Q: What does r²SCAN give for the recoil ejection of SiF3 from the surface of Si(111), with one H on each top Si atom, then modified (added HF: 2.6 per nm²) (kick along the outward normal to the group SiF3 as a whole, which has 1 Si-Si bond to the surface and whose Si lies 0.65 Å below the highest atom, 1.15 nm² cell at 0 K) (remark: Bader's method divides the host's own bonds unreliably)?
A: The pre-kick Bader charge of the kicked Si is 2.08 e and the pre-recoil average Bader net charge of the silicon atoms bonded to it is 0.86 e.